Relaxed structures from a DFT study of these cases:
- an O vacancy with added H near the interface of orthorhombic Hf0.5Zr0.5O2(100) on amorphous SiO2
- an O vacancy near the interface of orthorhombic Hf0.5Zr0.5O2(100) on amorphous SiO2

They can include metastable forms and reference structures, such as a clean host or a free molecule. Learned potentials proposed many of the starting structures, and made any amorphous part.

A periodic cell (HHf25O173Si37Zr25, charge -1), relaxed in r2SCAN:
261
Lattice="11.3069 0 0 0.0483 11.343 0 0 0 25.8547" pbc="T T T"
O 11.218 10.255 0.023
O 2.884 5.991 0.139
O 6.748 1.062 0.168
O 4.959 7.643 0.206
O 7.283 8.824 0.216
O 9.326 1.889 0.291
O 0.366 6.77 0.283
O 4.872 4.093 0.406
O 2.477 10.914 0.351
Zr 2.45 1.846 0.924
Hf 1.11 4.964 0.936
Zr 9.134 4.125 0.957
Hf 3.581 9.293 1.048
Zr 11.325 8.59 1.174
Zr 4.665 5.834 1.276
Zr 6.867 10.676 1.263
Hf 10.496 0.605 1.433
Hf 5.931 2.774 1.376
Hf 8.253 7.395 1.381
O 4.275 1.576 1.747
O 8.833 10.732 1.715
O 10.942 3.684 1.822
O 6.62 6.183 1.835
O 1.893 8.433 1.86
O 0.979 1.089 2.449
O 7.726 3.313 2.44
O 2.062 3.418 2.403
O 5.348 10.079 2.384
O 9.94 7.922 2.541
O 8.924 5.614 2.569
O 4.194 7.918 2.646
O 6.511 1.018 2.737
O 3.248 5.588 2.658
O 11.075 10.231 2.677
O 0.735 6.127 2.912
O 7.514 8.682 2.932
O 5.326 4.019 3.003
O 3.044 10.708 3.01
O 9.828 1.606 3.103
Zr 4.629 0.501 3.611
Zr 0.304 2.854 3.611
Zr 2.462 7.335 3.619
Zr 7.098 5.116 3.651
Zr 9.313 9.692 3.721
Hf 7.988 1.81 4.023
Hf 3.467 4.087 4.017
Hf 10.346 6.304 4.01
Hf 5.688 8.594 3.956
Hf 1.296 10.885 3.981
O 3.528 1.993 4.423
O 10.364 4.241 4.493
O 5.858 6.53 4.451
O 1.288 8.797 4.486
O 8.13 11.094 4.497
O 0.555 1.29 5.038
O 9.617 8.098 5.047
O 5.11 10.342 5.015
O 7.335 3.562 5.062
O 2.801 5.827 5.123
O 1.71 3.574 5.189
O 8.512 5.834 5.206
O 6.24 1.297 5.32
O 3.992 8.089 5.255
O 10.772 10.385 5.272
O 7.008 8.805 5.649
O 4.716 4.251 5.714
O 0.228 6.53 5.697
O 2.518 11.083 5.705
O 9.216 2.01 5.752
Zr 2.365 1.822 6.278
Zr 9.147 4.089 6.297
Zr 4.632 6.356 6.29
Zr 0.127 8.643 6.291
Zr 6.908 10.891 6.29
Hf 10.431 0.632 6.625
Hf 1.422 5.158 6.649
Hf 8.179 7.436 6.598
Hf 3.691 9.685 6.615
Hf 5.911 2.873 6.666
O 4.199 1.71 7.131
O 11 3.993 7.144
O 6.485 6.232 7.101
O 1.98 8.534 7.118
O 8.754 10.808 7.124
O 0.902 1.155 7.638
O 9.96 7.956 7.64
O 5.451 10.232 7.636
O 7.689 3.427 7.72
O 3.203 5.681 7.707
O 2.082 3.419 7.838
O 8.83 5.697 7.835
O 4.33 7.985 7.862
O 11.119 10.25 7.865
O 6.567 1.174 7.953
O 0.81 6.27 8.341
O 7.572 8.558 8.302
O 9.822 1.723 8.409
O 5.304 3.966 8.421
O 3.102 10.803 8.38
Zr 0.251 2.91 8.916
Zr 7.007 5.221 8.932
Zr 2.56 7.469 8.911
Zr 9.278 9.759 8.904
Zr 4.785 0.629 8.967
Hf 10.267 6.409 9.2
Hf 1.285 10.901 9.239
Hf 8.014 1.895 9.331
Hf 3.467 4.103 9.299
Hf 5.765 8.701 9.284
O 5.738 6.588 9.685
O 1.29 8.842 9.674
O 3.579 2.051 9.847
O 10.296 4.324 9.802
O 8.191 11.22 9.81
O 0.624 1.282 10.21
O 9.66 8.162 10.227
O 5.242 10.448 10.232
O 2.801 5.863 10.297
O 1.596 3.633 10.394
O 7.342 3.663 10.42
O 8.467 5.96 10.428
O 10.77 10.432 10.431
O 3.948 8.225 10.534
O 6.245 1.41 10.597
O 7.104 8.933 10.911
O 0.062 6.534 10.993
O 4.681 4.3 11.144
O 9.216 2.163 11.167
O 2.442 11.021 11.196
Zr 2.29 1.853 11.532
Zr 9.15 4.24 11.544
Zr 4.487 6.443 11.507
Zr 0.181 8.651 11.468
Zr 6.917 10.923 11.662
Hf 10.335 0.534 11.8
Hf 8.319 7.566 11.84
Hf 5.95 2.937 11.937
Hf 1.343 5.247 11.913
O 6.429 6.52 12.161
O 1.894 8.31 12.267
Hf 3.428 9.579 12.299
O 8.682 11.073 12.43
O 4.114 1.649 12.642
O 10.939 3.966 12.588
O 0.567 1.581 12.766
O 2.308 3.52 12.754
O 9.943 8.233 12.908
O 8.786 5.818 13.02
O 3.098 5.951 12.957
O 11.115 10.358 13.022
O 5.162 10.621 13.029
O 6.494 1.333 13.201
O 7.261 3.921 13.204
O 4.683 7.939 13.162
O 7.357 8.45 13.495
Si 6.158 7.419 13.556
Si 5.048 0.772 13.691
O 0.791 6.065 13.678
Si 0.292 2.93 13.764
Si 7.72 5.214 14.118
Si 10.396 9.322 14.054
O 2.717 9.976 14.141
H 4.012 3.476 14.244
Si 2.232 6.218 14.379
Si 2.503 3.466 14.528
O 10.343 2.309 14.649
O 6.477 6.197 14.611
O 0.345 8.729 14.866
O 9.243 9.658 15.146
O 2.599 7.548 15.206
Si 1.921 9.025 15.166
O 4.782 0.916 15.286
O 2.484 4.93 15.308
O 8.557 4.974 15.482
O 2.588 2.237 15.658
O 0.129 0.212 15.938
Si 10.669 1.625 16.081
Si 4.006 1.926 16.332
O 9.417 7.362 16.37
O 4.869 3.302 16.569
Si 9.203 8.954 16.623
O 9.227 1.327 16.746
Si 9.303 5.784 16.677
O 1.823 9.661 16.675
O 10.707 5.043 16.98
O 0.22 2.599 17.066
Si 0.511 10.494 17.128
O 7.349 3.094 17.277
O 7.778 9.171 17.436
O 10.473 9.589 17.428
Si 5.916 3.67 17.732
O 3.759 1.345 17.851
Si 8.491 2.161 17.907
Si 10.934 3.785 17.989
O 6.023 5.244 18.135
O 8.568 5.607 18.092
O 0.844 11.339 18.478
O 9.585 3.119 18.64
O 7.818 1.066 18.874
Si 7.042 8.923 18.892
Si 7.282 5.837 19
O 5.498 2.851 19.061
O 0.562 4.268 19.21
O 5.418 9.041 19.153
Si 4.27 1.84 19.316
O 7.297 7.402 19.334
O 1.149 6.862 19.613
O 7.72 9.965 19.922
Si 0.247 10.947 19.926
O 9.993 11.266 19.926
Si 8.365 0.072 20.016
O 4.801 0.566 20.14
O 0.496 9.369 20.058
Si 1.067 5.372 20.26
O 3.023 8.638 20.325
O 3.256 2.606 20.354
O 7.41 5.036 20.394
Si 1.473 8.188 20.5
Si 4.623 8.752 20.563
O 2.553 5.045 20.777
O 0.863 0.419 21.139
O 4.997 4.392 21.188
O 5.16 7.42 21.323
O 8.034 0.764 21.412
Si 3.494 3.886 21.357
O 0.155 5.452 21.611
Si 4.659 0.144 21.699
Si 6.514 4.582 21.657
O 4.943 9.9 21.666
O 1.033 7.879 22.033
O 7.117 3.191 22.195
O 3.206 0.453 22.271
Si 1.635 0.643 22.526
Si 7.202 1.61 22.466
O 5.73 0.955 22.603
O 6.477 5.734 22.803
Si 0.444 6.556 22.779
Si 5.452 6.995 22.864
O 3.278 3.675 22.958
O 1.328 2.113 23.133
O 4.084 6.655 23.637
O 10.402 6.721 23.651
O 6.169 8.194 23.715
O 1.244 10.901 23.659
O 8.084 1.446 23.812
O 1.616 6.182 23.816
Si 2.459 2.841 24.087
Si 2.817 6.925 24.642
O 3.288 1.729 24.902
O 2.663 8.456 25.139
Si 5.895 8.664 25.224
Si 1.165 11.088 25.248
Si 7.938 1.916 25.315
Si 10.208 6.43 25.251
O 1.861 3.58 25.454
O 10.699 4.784 25.517
O 5.229 10.092 25.607
O 7.44 3.415 25.673
O 0.612 1.213 25.772
O 8.658 5.892 25.801
O 9.71 7.978 25.836

A periodic cell (HHf25O173Si37Zr25, net moment 1 μB), relaxed in r2SCAN:
261
Lattice="11.3069 0 0 0.0483 11.343 0 0 0 25.8547" pbc="T T T"
O 11.208 10.224 0.027
O 2.898 5.954 0.102
O 6.751 1.026 0.198
O 4.98 7.602 0.171
O 7.299 8.793 0.197
O 9.326 1.857 0.281
O 0.386 6.74 0.26
O 2.474 10.868 0.332
O 4.869 4.046 0.416
Zr 2.446 1.806 0.927
Hf 1.126 4.946 0.948
Zr 9.147 4.083 0.952
Hf 3.583 9.236 0.987
Zr 11.323 8.551 1.164
Zr 4.669 5.802 1.254
Zr 6.866 10.623 1.264
Hf 10.491 0.576 1.43
Hf 5.931 2.734 1.389
Hf 8.255 7.349 1.359
O 8.832 10.708 1.723
O 4.27 1.537 1.756
O 10.958 3.646 1.823
O 6.627 6.141 1.824
O 1.899 8.398 1.837
O 0.974 1.046 2.448
O 7.731 3.269 2.444
O 2.07 3.362 2.439
O 5.328 10.038 2.364
O 9.934 7.882 2.525
O 3.233 5.54 2.625
O 8.936 5.57 2.559
O 4.203 7.862 2.6
O 11.072 10.192 2.674
O 6.498 0.975 2.777
O 0.739 6.101 2.893
O 7.509 8.669 2.895
O 5.33 3.984 3.011
O 3.031 10.679 3.013
O 9.828 1.575 3.105
Zr 4.6 0.451 3.598
Zr 0.307 2.811 3.612
Zr 7.11 5.067 3.639
Zr 2.472 7.303 3.588
Zr 9.311 9.657 3.699
Hf 5.684 8.555 3.916
Hf 7.988 1.77 4.034
Hf 3.479 4.046 4.007
Hf 10.357 6.264 3.995
Hf 1.283 10.852 3.975
O 5.863 6.496 4.428
O 3.568 1.96 4.459
O 10.392 4.213 4.495
O 1.288 8.762 4.469
O 8.153 11.056 4.517
O 0.565 1.252 5.041
O 9.634 8.056 5.025
O 5.125 10.302 5.003
O 7.342 3.52 5.057
O 2.819 5.787 5.099
O 1.735 3.526 5.218
O 8.526 5.787 5.184
O 3.983 8.061 5.206
O 10.765 10.354 5.279
O 6.291 1.244 5.418
O 7.032 8.769 5.597
O 9.246 1.987 5.744
O 4.734 4.212 5.724
O 0.254 6.494 5.688
O 2.536 11.062 5.695
Zr 4.645 6.321 6.248
Zr 2.377 1.782 6.285
Zr 9.166 4.044 6.288
Zr 0.14 8.608 6.269
Zr 6.933 10.808 6.284
Hf 10.436 0.61 6.63
Hf 1.443 5.116 6.635
Hf 8.208 7.395 6.55
Hf 3.712 9.661 6.575
Hf 5.911 2.838 6.695
O 11.027 3.969 7.147
O 6.509 6.196 7.059
O 2.002 8.537 7.101
O 4.189 1.703 7.209
O 8.736 10.851 7.195
O 0.904 1.117 7.631
O 9.973 7.92 7.608
O 5.454 10.22 7.643
O 7.688 3.403 7.697
O 3.229 5.645 7.694
O 8.869 5.67 7.812
O 4.376 7.953 7.778
O 2.091 3.381 7.911
O 11.087 10.207 7.861
O 6.531 1.171 8.128
O 7.584 8.564 8.197
O 0.856 6.25 8.319
O 9.833 1.763 8.411
O 5.309 3.958 8.447
O 3.122 10.785 8.371
Zr 0.26 2.886 8.934
Zr 7.027 5.224 8.87
Zr 2.606 7.447 8.857
Zr 9.264 9.715 8.911
Zr 4.749 0.595 9.021
Hf 10.335 6.39 9.146
Hf 5.769 8.7 9.211
Hf 1.278 10.841 9.2
Hf 3.487 4.069 9.335
Hf 8.031 1.887 9.383
O 5.789 6.616 9.647
O 1.293 8.764 9.636
O 10.387 4.361 9.803
O 8.431 11.28 9.988
O 3.67 2.023 10.061
O 0.632 1.243 10.179
O 9.771 8.109 10.18
O 7.418 3.703 10.347
O 2.821 5.844 10.29
O 5.303 10.432 10.285
O 8.499 5.976 10.371
O 3.974 8.222 10.404
O 10.798 10.361 10.432
O 1.631 3.578 10.52
O 7.32 8.975 10.674
O 6.398 1.396 10.903
O 0.162 6.517 11.023
O 4.742 4.391 11.11
O 2.327 10.907 11.069
O 9.281 2.257 11.157
Zr 4.497 6.548 11.447
Zr 9.181 4.299 11.492
Zr 0.289 8.656 11.458
Zr 2.195 1.672 11.581
Hf 10.171 0.485 11.718
Hf 8.415 7.581 11.718
Zr 6.963 10.736 11.735
Hf 6.048 3.14 11.914
Hf 1.39 5.205 11.884
O 6.467 6.641 12.096
O 1.997 8.425 12.318
Hf 3.406 9.808 12.513
O 10.913 4.011 12.609
O 8.563 11.336 12.649
O 0.374 1.597 12.705
O 9.974 8.278 12.842
O 2.524 3.328 12.938
O 3.14 5.97 12.929
O 8.887 5.941 12.968
O 11.08 10.412 13.019
O 3.27 0.653 13.068
O 7.439 4.026 13.147
O 4.719 8.085 13.099
O 7.337 8.73 13.209
O 5.434 10.794 13.173
O 5.375 2.128 13.438
Si 6.225 7.607 13.437
Si 0.053 2.872 13.71
H 4.952 4.524 13.747
O 0.854 5.94 13.713
Si 4.687 0.756 13.883
Si 10.413 9.332 14.031
Si 7.833 5.355 14.068
Si 2.301 6.138 14.37
O 2.797 9.85 14.388
Si 2.101 3.388 14.546
O 6.668 6.453 14.535
O 10.219 2.288 14.707
O 0.352 8.685 14.825
O 9.235 9.618 15.11
O 2.626 4.779 15.212
O 2.567 7.406 15.316
Si 1.895 8.892 15.297
O 8.602 5.014 15.44
O 4.671 0.719 15.517
O 2.65 2.224 15.51
O 0.129 0.191 15.945
Si 10.633 1.584 16.119
Si 3.948 1.89 16.397
O 9.43 7.367 16.387
O 4.864 3.241 16.522
Si 9.155 8.953 16.604
Si 9.322 5.79 16.679
O 9.226 1.269 16.834
O 1.71 9.533 16.79
O 0.224 2.605 17.024
O 10.725 5.045 16.979
Si 0.447 10.474 17.167
O 7.341 3.058 17.299
O 7.705 9.153 17.362
O 10.38 9.621 17.44
Si 5.89 3.631 17.709
O 3.545 1.451 17.913
Si 8.488 2.152 17.963
Si 10.952 3.782 17.986
O 5.998 5.213 18.073
O 8.55 5.566 18.06
O 0.727 0.021 18.483
O 9.608 3.121 18.64
Si 6.998 8.903 18.835
O 7.809 1.101 18.965
O 5.418 2.842 19.035
Si 7.251 5.81 18.95
O 5.383 9.027 19.121
O 0.613 4.256 19.183
O 7.263 7.378 19.256
Si 4.174 1.87 19.358
O 1.157 6.857 19.595
O 7.707 9.93 19.853
Si 0.224 10.943 19.947
Si 8.34 0.029 20.047
O 0.512 9.37 20.032
O 9.968 11.233 19.977
O 4.718 0.565 20.119
Si 1.084 5.369 20.248
O 7.377 5.011 20.34
O 3.024 8.626 20.348
O 3.204 2.618 20.433
Si 1.47 8.18 20.494
Si 4.626 8.743 20.554
O 2.566 5.072 20.801
O 0.847 0.427 21.144
O 4.996 4.355 21.213
O 5.183 7.41 21.298
Si 3.481 3.905 21.411
O 7.975 0.635 21.471
Si 6.527 4.551 21.632
O 0.146 5.433 21.58
O 4.977 9.902 21.637
Si 4.631 0.136 21.685
O 0.999 7.868 22.016
O 7.16 3.156 22.132
O 3.18 0.387 22.284
Si 1.619 0.625 22.535
Si 7.174 1.582 22.463
O 5.671 0.998 22.578
O 6.509 5.712 22.77
Si 0.436 6.53 22.756
Si 5.477 6.969 22.834
O 3.267 3.698 23.008
O 1.337 2.099 23.145
O 4.106 6.619 23.6
O 10.402 6.671 23.64
O 6.192 8.167 23.688
O 1.205 10.88 23.655
O 8.039 1.427 23.819
O 1.625 6.156 23.774
Si 2.46 2.82 24.11
Si 2.833 6.881 24.6
O 3.291 1.699 24.91
O 2.685 8.415 25.1
Si 10.22 6.387 25.24
Si 5.917 8.631 25.195
Si 1.152 11.057 25.244
Si 7.926 1.886 25.325
O 1.864 3.542 25.486
O 10.715 4.75 25.526
O 5.244 10.056 25.585
O 7.433 3.383 25.689
O 0.61 1.181 25.777
O 8.667 5.848 25.789
O 9.718 7.934 25.823

A periodic cell (HHf25O173Si37Zr25, charge +3), relaxed in r2SCAN:
261
Lattice="11.3069 0 0 0.0483 11.343 0 0 0 25.8547" pbc="T T T"
O 11.149 10.269 0.025
O 2.861 5.989 0.097
O 6.688 1.077 0.208
O 4.944 7.645 0.201
O 7.255 8.835 0.235
O 9.27 1.893 0.307
O 0.333 6.765 0.265
O 2.417 10.889 0.341
O 4.826 4.079 0.415
Zr 2.409 1.823 0.922
Zr 9.1 4.115 0.931
Hf 1.086 4.963 0.891
Hf 3.531 9.251 0.951
Zr 11.266 8.586 1.143
Zr 4.62 5.83 1.238
Zr 6.799 10.673 1.252
Hf 10.445 0.602 1.414
Hf 5.889 2.768 1.378
Hf 8.21 7.383 1.356
O 8.771 10.735 1.74
O 4.227 1.584 1.785
O 10.907 3.7 1.826
O 6.574 6.178 1.839
O 1.846 8.431 1.829
O 7.677 3.318 2.45
O 2.019 3.398 2.443
O 5.292 10.085 2.392
O 0.909 1.089 2.457
O 9.881 7.927 2.526
O 3.178 5.583 2.611
O 8.88 5.609 2.577
O 4.142 7.92 2.651
O 11.026 10.223 2.671
O 6.46 1.021 2.779
O 0.682 6.154 2.92
O 5.275 4.029 3.022
O 7.459 8.667 2.957
O 2.981 10.74 3.041
O 9.775 1.611 3.115
Zr 4.56 0.495 3.594
Zr 0.244 2.853 3.584
Zr 7.049 5.115 3.621
Zr 2.386 7.332 3.556
Zr 9.24 9.708 3.67
Hf 5.625 8.595 3.934
Hf 7.937 1.815 4.01
Hf 3.413 4.082 3.969
Hf 10.286 6.317 3.978
Hf 1.232 10.895 3.959
O 3.499 1.999 4.472
O 10.324 4.262 4.509
O 5.81 6.53 4.471
O 1.241 8.804 4.484
O 8.085 11.1 4.528
O 0.509 1.293 5.05
O 9.569 8.109 5.042
O 5.057 10.341 5.031
O 7.29 3.571 5.074
O 2.756 5.823 5.084
O 1.665 3.57 5.214
O 8.448 5.856 5.23
O 3.972 8.084 5.327
O 10.696 10.403 5.265
O 6.213 1.301 5.405
O 4.682 4.265 5.73
O 0.169 6.544 5.71
O 6.966 8.824 5.676
O 2.466 11.091 5.735
O 9.173 2.039 5.766
Zr 2.321 1.818 6.246
Zr 4.59 6.317 6.234
Zr 0.059 8.663 6.223
Zr 9.111 4.102 6.259
Zr 6.863 10.867 6.27
Hf 10.377 0.653 6.582
Hf 1.364 5.153 6.579
Hf 8.144 7.465 6.566
Hf 3.65 9.692 6.608
Hf 5.887 2.894 6.662
O 1.912 8.548 7.096
O 4.133 1.806 7.197
O 10.957 4 7.152
O 6.423 6.321 7.154
O 8.68 10.879 7.181
O 0.823 1.195 7.649
O 7.646 3.485 7.736
O 3.13 5.7 7.672
O 9.893 8.011 7.651
O 5.395 10.27 7.668
O 2.029 3.438 7.903
O 8.808 5.746 7.859
O 11.048 10.27 7.854
O 6.464 1.268 8.109
O 4.211 8.081 8.07
O 0.741 6.289 8.336
O 9.774 1.787 8.427
O 7.514 8.604 8.376
O 3.028 10.878 8.372
O 5.283 4.072 8.451
Zr 2.375 7.476 8.807
Zr 4.657 0.657 8.93
Zr 0.198 2.949 8.893
Zr 6.983 5.301 8.868
Zr 9.229 9.793 8.893
Hf 3.454 4.131 9.243
Hf 10.212 6.515 9.182
Hf 1.183 10.983 9.172
Hf 7.995 1.919 9.335
Hf 5.721 8.774 9.337
O 1.254 8.899 9.666
O 10.395 4.465 9.822
O 5.71 6.663 9.799
O 8.162 11.267 9.877
O 3.607 2.097 9.991
O 0.597 1.374 10.242
O 2.855 5.923 10.279
O 9.665 8.21 10.271
O 5.238 10.568 10.283
O 7.382 3.758 10.386
O 8.444 6.043 10.44
O 10.698 10.532 10.441
O 1.632 3.681 10.485
O 6.309 1.504 10.978
O 7.111 8.941 11.031
O 9.29 2.291 11.119
O 0.164 6.622 11.075
O 4.217 8.393 11.056
O 2.265 11.062 11.061
O 4.709 4.34 11.185
Zr 9.182 4.334 11.45
Zr 4.543 6.474 11.494
Zr 0.168 8.8 11.461
Zr 2.255 1.794 11.562
Hf 1.363 5.223 11.731
Zr 6.937 10.884 11.665
Hf 10.268 0.626 11.828
Hf 6.137 3.205 11.912
Hf 8.308 7.565 11.926
O 6.413 6.287 12.322
O 1.882 8.615 12.288
Hf 3.359 9.9 12.29
O 8.527 0.053 12.574
O 10.966 4.188 12.59
O 0.498 1.808 12.799
O 2.702 3.433 12.888
O 2.732 6.179 12.89
O 9.934 8.324 12.907
O 3.431 0.778 12.989
O 8.92 5.824 13.012
O 11.057 10.479 13.049
O 7.689 3.729 13.233
O 5.479 10.71 13.197
O 5.607 2.039 13.696
Si 0.035 3.075 13.737
O 7.307 8.169 13.674
Si 6.328 6.948 13.851
Si 4.704 0.596 13.972
O 4.718 7.17 13.954
Si 10.436 9.374 14.086
Si 8.155 5.001 14.206
O 2.977 9.786 14.278
Si 3.303 6.454 14.409
H 6.079 2.341 14.491
Si 2.611 3.686 14.503
O 1.025 3.986 14.642
O 10.3 2.347 14.712
O 6.827 5.746 14.808
O 0.435 8.73 14.767
O 3.488 4.963 14.997
Si 1.977 8.967 15.245
O 9.272 9.644 15.159
O 2.875 2.408 15.419
O 2.529 7.424 15.385
O 9.14 4.851 15.453
O 4.627 0.616 15.586
O 0.192 0.246 15.919
Si 10.716 1.642 16.146
Si 4.01 1.884 16.443
O 9.54 7.347 16.381
O 5.085 3.109 16.505
Si 9.236 8.933 16.645
O 1.817 9.656 16.704
O 9.312 1.317 16.846
Si 9.533 5.78 16.766
O 0.313 2.652 17.039
Si 0.522 10.527 17.148
O 10.927 5.155 17.268
O 7.468 3.069 17.383
O 7.8 9.122 17.405
O 10.495 9.615 17.413
Si 5.995 3.576 17.782
O 3.485 1.539 17.921
Si 8.614 2.154 18.041
O 8.542 5.533 17.979
Si 11.105 3.77 18.111
O 6.025 5.16 18.134
O 0.775 0.069 18.464
O 9.739 3.111 18.72
Si 7.072 8.875 18.876
O 7.925 1.075 18.997
Si 7.308 5.785 18.964
O 5.461 2.751 19.051
O 5.454 8.983 19.13
O 0.801 4.134 19.31
O 7.351 7.348 19.274
Si 4.153 1.865 19.391
O 1.229 6.803 19.606
O 0.642 9.357 19.935
O 7.758 9.915 19.892
Si 0.316 10.923 19.931
O 10.053 11.157 19.996
O 4.606 0.496 20.084
Si 8.481 11.336 20.087
Si 1.181 5.34 20.316
O 7.466 4.992 20.354
O 3.094 8.571 20.367
O 3.244 2.645 20.483
Si 1.533 8.149 20.477
Si 4.691 8.709 20.565
O 2.658 5.117 20.915
O 0.95 0.406 21.119
O 5.089 4.32 21.224
O 5.254 7.384 21.316
O 8.091 0.627 21.503
Si 3.567 3.921 21.466
O 0.179 5.425 21.599
O 5.041 9.883 21.633
Si 4.647 0.106 21.667
Si 6.615 4.544 21.657
O 0.988 7.888 21.989
O 7.263 3.157 22.156
O 3.235 0.341 22.365
Si 7.231 1.575 22.444
Si 1.67 0.618 22.535
O 5.714 1.021 22.468
Si 0.425 6.559 22.744
O 6.556 5.699 22.804
Si 5.516 6.951 22.855
O 1.401 2.104 23.126
O 3.361 3.703 23.063
O 4.126 6.624 23.617
O 10.386 6.706 23.629
O 6.205 8.158 23.723
O 1.179 10.903 23.654
O 8.013 1.389 23.848
O 1.61 6.19 23.776
Si 2.494 2.83 24.111
Si 2.83 6.901 24.577
O 3.295 1.715 24.957
O 2.674 8.436 25.089
Si 10.178 6.42 25.22
Si 5.889 8.656 25.204
Si 1.102 11.091 25.234
Si 7.88 1.912 25.323
O 1.846 3.558 25.474
O 10.668 4.773 25.504
O 5.209 10.084 25.589
O 7.392 3.415 25.68
O 0.567 1.215 25.779
O 8.626 5.883 25.797
O 9.67 7.966 25.815
